## BH3 adsorbed on the clean Ru(0001) surface, intact molecule, surface coverage 0.99 nm^-2
vdW-DF2 results
minimum B-Ru distance between adsorbate B and surface Ru: 2.23 Å